Computed values

Compound & System & Theory & Remark & Nuclear quadrupole coupling constant C_Q of ¹⁷O [MHz] \\
\hline
a-InGaZnO₄ cooled at a rate of 3 × 10¹² K/s & O atom (bonded to 1 In, 1 Ga and 1 Zn; 2.83 Å from the defect) at an O vacancy (charge +2; the missing O was bonded to 3 In; nearest metals In at 2.2 Å, In at 2.3 Å, In at 2.4 Å, Zn at 2.8 Å and Ga at 3.4 Å) & LAK on r2SCAN geometries & such values missed their lab check; a learned potential made the glass; includes a lasting rearrangement of the glass & 5.67 \\